DFT results

compound & system & method & remark & free-surface segregation energy from a substitutional site in bulk Mo (negative if bound) (solute left where the cleavage finds it) [eV] \\
\hline
antimony solute at the Σ3[1-10](111) symmetrical tilt grain boundary in body-centered cubic molybdenum & one segregated atom for every 0.69 nm² of boundary & r2SCAN & not checked against measurements & -3.05 \\